First-principles data

1. Au$_{3}$Zn (R$\bar{3}$m, no. 166): r2SCAN+SOC density of states within about 0.4 eV of the Fermi energy 0.271 states/eV per atom
2. A15 Mo$_{3}$Si (Pm$\bar{3}$n, no. 223): r2SCAN a-axis lattice constant 4.890 Å; vs observed: a = 4.89 Å (cubic)